Compound & Space group & System & Theory & DOS within ~0.2 eV of E$_F$ [states/eV per atom] \\
\hline
2H-niobium disulphide & - & 2D form, 4-layer slab & PBE+D3(BJ) & 0.851 \\
VCrAs2 & Pmc21 & (010) surface, 12.3 Å film & DFT-r2SCAN & 0.617 \\